Simulation summary

| formula | symmetry | case | theory | remark | energy of substitution [eV] |
|---|---|---|---|---|---|
| tetragonal Cr2MnPd9 | P4/mmm | Cu_Pd (site 3 of 4), 1 out of 36 | PBEsol | - | 0.0 |
| rhombohedral B2O6SnTi | R-3 | Zr_Ti, 1 out of 4 | r2SCAN+rVV10 | doubtful: the cell isn't fully relaxed | -1.1 |
| monoclinic CN7Nb3Ti5 | Cm | W_Ti (site 3 of 4), 1 out of 10 | HSE06 | doubtful: it includes the strain energy of another functional's geometry | 3.5 |
| tetragonal Ag2CuPTe4 | I-4 | Cd_Ag (site 2 of 2), 1 out of 8 | MS0 | doubtful: it includes the strain energy of another functional's geometry | -0.2 |
| monoclinic Pb4S3Se2Sn | Cm | P_Se (next to 6 Pb), 1 out of 6 | r2SCAN-L | doubtful: it includes the strain energy of another functional's geometry | 1.8 |
| monoclinic Ba2GeSe4 | P21/m | Pb_Ge, 1 out of 4 | HSE06 | doubtful: it includes the strain energy of another functional's geometry | 1.2 |
| tetragonal MoSc2Si2 | P4/mbm | Ta_Sc, 1 out of 12 | PBEsol | - | 0.1 |
| orthorhombic Ag2I4Zn | Pmn21 | Hg_Zn, 1 out of 4 | r2SCAN | - | 1.0 |
| triclinic Ag2SeTe2 | P-1 | Cl_Te, 1 out of 14 | MS-B86bl | doubtful: it includes the strain energy of another functional's geometry | -0.6 |
| Zr10IrSb5 | C2 | Sc substituting for Zr (site 4 of 6), 1 in 20 | r2SCAN | - | -0.1 |
| cubic CdF6LiRb2 | Fm-3m | Mg_Li, 1 out of 4 | MACE-MPA-0 (machine-learned potential) | - | -5.3 |
| tetragonal O4V2Zn | - | Ru_V, 1 out of 8 | LDA | doubtful: it includes the strain energy of another functional's geometry | 3.9 |
| tetragonal FeRuSi2Y2 | P-4m2 | Pb_Si, 1 out of 8 | HSE06 | - | 2.0 |
| monoclinic C5Hf2Nb3 | C2/m | Ta_Nb (site 1 of 2), 1 out of 9 | r2SCAN | - | -0.2 |
| orthorhombic AlAs2In | Amm2 | Pb_In (8-fold site), 1 out of 12 | PBEsol | - | 0.2 |
| tetragonal NbRh2Ta5 | P-4m2 | W_Nb, 1 out of 4 | TM | doubtful: it includes the strain energy of another functional's geometry | 0.5 |